Calculated properties

compound  system  functional  remark  result
perovskite CaTiO3 with 5 Hf for Ti in 8 formula units  one quasi-random cell, stress-free, space group P1, pseudocubic axes a ≤ b ≤ c, single domain at 0 K and fixed strain  PBEsol  not checked against measurements; the cell is polar, so this may be a frozen ferroelectric's response; r2SCAN+rVV10 overestimates undoped CaTiO3's permittivity  large-signal εr (E ∥ b, ±1 MV/cm) 45.5; field-induced polarization at 1 MV/cm along the b axis, for the stiffer field polarity 3.87 μC/cm²; energy storage density at 1 MV/cm along b, in the stiffer direction 1.92 J/cm³; field-induced polarization at 1 MV/cm along b in the softer sense 4.02 μC/cm²; b-axis energy storage density (ESD) at 1 MV/cm in the softer sense 2.03 J/cm³
Ruddlesden-Popper Ba3Zr2O7  (001) film at -2% biaxial strain, space group Ccce, the ideal Ruddlesden-Popper cell's axes a ≤ b, single domain at 0 K and fixed strain  r2SCAN+rVV10 with PBEsol's Born charges and ε∞  not checked against measurements  large-signal out-of-plane permittivity over ±1 MV/cm 26.3; out-of-plane polarization change ΔP⊥ under an applied field of 1 MV/cm 2.24 μC/cm²; electrostatic energy density stored at 1 MV/cm along the film normal 1.12 J/cm³
perovskite SrTiO3 with 1 Zr for Ti in 4 formula units  (111) film at 0% biaxial strain, space group P1, pseudocubic axes a ≤ b ≤ c, single domain at 0 K and fixed strain  r2SCAN+rVV10 with PBEsol's Born charges and ε∞  this method missed its lab check; for one orientation of the dopants; seems to include a switch that may be irreversible; the cell is polar, so this may be a frozen ferroelectric's response; omits the quantum motion that keeps real SrTiO3 non-polar  large-signal out-of-plane permittivity over ±1 MV/cm 164; electric-field-induced polarisation at 1 MV/cm along the stiffer of the two film-normal directions 6.35 μC/cm²; energy stored per unit volume at a through-thickness field of 1 MV/cm of the stiffer polarity 3.02 J/cm³
CaTiO₃ (perovskite, 8 f.u. cell, 7 Sn in place of Ti)  one quasi-random cell, stress-free, space group P-1, pseudocubic axes a ≤ b ≤ c, single domain at 0 K and fixed strain  r2SCAN+rVV10 with PBEsol's Born charges and ε∞  not checked against measurements; r2SCAN+rVV10 overestimates undoped CaTiO3's permittivity  εr along a between E = −1 and +1 MV/cm 24.0; dielectric polarisation induced along a by a 1 MV cm⁻¹ field 2.04 μC/cm²; energy storage density (ESD) for a field of 1 MV/cm parallel to a 1.02 J/cm³
rutile-based superlattice of TiO₂ and SiO₂ layered parallel to the (001) plane  1 and 3 cation planes in turn, stress-free, space group Cmmm, the ideal rutile cell's axes a ≤ b, single domain at 0 K and fixed strain  LDA  the same calculation in r2SCAN+rVV10 missed its lab check; undoped rutile TiO2 comes out much too soft  out-of-plane dielectric constant between fields of ±1 MV/cm 16.2; field-induced out-of-plane polarization at 1 MV/cm 1.35 μC/cm²; energy-storage density W at E = 1 MV/cm (E ⊥ layers) 0.67 J/cm³
Er-doped, O-deficient anatase TiO₂ (2 Er_Ti + 1 V_O in 12 f.u.)  lowest arrangement found, stress-free, space group P1, the ideal anatase cell's axes a ≤ b, single domain at 0 K and fixed strain  r2SCAN+rVV10 with PBEsol's Born charges and ε∞  this method missed its lab check; the cell is polar, so this may be a frozen ferroelectric's response  εr along a between E = −1 and +1 MV/cm 53.7; polarization change ΔP along a under 1 MV/cm applied in the dielectrically stiffer sense 3.80 μC/cm²; energy stored per unit volume at 1 MV/cm along a, in the less easily polarised sense 1.83 J/cm³; field-induced polarization along a at 1 MV/cm (softer sense) 5.52 μC/cm²; dielectric energy density under 1 MV/cm applied in the more polarizable sense along a 2.90 J/cm³
perovskite modification of SrTiO₃  (111) film at +0.5% biaxial strain, space group Cc, pseudocubic axes a ≤ b ≤ c, single domain at 0 K and fixed strain  PBEsol  the same calculation in r2SCAN+rVV10 missed its lab check; functionals disagree on how polar it is; seems to include a switch that may be irreversible; the cell is polar, so this may be a frozen ferroelectric's response; its symmetry isn't settled; omits the quantum motion that keeps real SrTiO3 non-polar  large-signal out-of-plane permittivity over ±1 MV/cm 365; electric-field-induced polarisation at 1 MV/cm along the stiffer of the two film-normal directions 26.82 μC/cm²; energy stored per unit volume at a through-thickness field of 1 MV/cm of the stiffer polarity 4.14 J/cm³
Nb/N co-doped SrTiO₃ perovskite (1 Nb replacing Ti and 1 N replacing O per 4 f.u.)  lowest arrangement found, stress-free, space group P1, pseudocubic axes a ≤ b ≤ c, single domain at 0 K and fixed strain  PBEsol  the same calculation in r2SCAN+rVV10 missed its lab check; functionals disagree on whether it's polar; the cell is polar, so this may be a frozen ferroelectric's response; omits the quantum motion that keeps real SrTiO3 non-polar  large-signal εr (E ∥ b, ±1 MV/cm) 179; field-induced polarization at 1 MV/cm along the b axis, for the stiffer field polarity 14.64 μC/cm²; energy storage density at 1 MV/cm along b, in the stiffer direction 5.27 J/cm³; field-induced polarization at 1 MV/cm along b in the softer sense 16.93 μC/cm²; b-axis energy storage density (ESD) at 1 MV/cm in the softer sense 5.66 J/cm³
Ca-doped, O-deficient anatase TiO₂ (1 Ca_Ti + 1 V_O in 8 f.u.)  lowest arrangement found, stress-free, space group Cm, the ideal anatase cell's axes a ≤ b, single domain at 0 K and fixed strain  PBEsol  the same calculation in r2SCAN+rVV10 missed its lab check; the anatase cell is probably only metastable; the cell is polar, so this may be a frozen ferroelectric's response  εr along a between E = −1 and +1 MV/cm 65.4; dielectric polarisation induced along a by a 1 MV cm⁻¹ field 5.70 μC/cm²; energy storage density (ESD) for a field of 1 MV/cm parallel to a 2.61 J/cm³
rutile TiO2 with 1 Al for Ti and 1 interstitial H in 8 formula units  lowest arrangement found, (101) film clamped to the lattice of MoO2, space group P1, the ideal rutile cell's axes, single domain at 0 K and fixed strain  PBEsol  the same calculation in r2SCAN+rVV10 missed its lab check; for one orientation of the dopants; the cell is polar, so this may be a frozen ferroelectric's response; undoped rutile TiO2 comes out much too soft  large-signal out-of-plane permittivity over ±1 MV/cm 74.3; electric-field-induced polarisation at 1 MV/cm along the stiffer of the two film-normal directions 6.36 μC/cm²; energy stored per unit volume at a through-thickness field of 1 MV/cm of the stiffer polarity 3.14 J/cm³
rock-salt MgO  (001) film at -1% biaxial strain, space group I4/mmm, pseudocubic axes a ≤ b, single domain at 0 K and fixed strain  LDA  not checked against measurements; r2SCAN+rVV10 misses the rise in permittivity seen in real (Be,Mg)O films  large-signal out-of-plane permittivity over ±1 MV/cm 10.4; out-of-plane polarization change ΔP⊥ under an applied field of 1 MV/cm 0.83 μC/cm²; electrostatic energy density stored at 1 MV/cm along the film normal 0.41 J/cm³
Y-substituted rutile TiO₂ (16-f.u. supercell, 2 Y_Ti, 1 oxygen vacancy)  lowest arrangement found, stress-free, space group P1, the ideal rutile cell's axes a ≤ b, single domain at 0 K and fixed strain  r2SCAN+rVV10 with PBEsol's Born charges and ε∞  this method missed its lab check; the rutile cell is partly reconstructed; the rutile cell can't hold a distortion that may lower it; the field probably drives it into or near another form; the cell is polar, so this may be a frozen ferroelectric's response; undoped rutile TiO2 comes out much too soft  relative permittivity εr in the c direction from the D–E chord between ±1 MV/cm 195; induced polarization at 1 MV/cm in the stiffer direction along the c axis 9.54 μC/cm²; U_stored (1 MV/cm, E ∥ c, stiffer polarity) 4.56 J/cm³; induced polarization P_ind at E = 1 MV/cm (along c, softer polarity) 24.89 μC/cm²; stored energy density W at E = 1 MV/cm (E ∥ c, softer sense) 12.99 J/cm³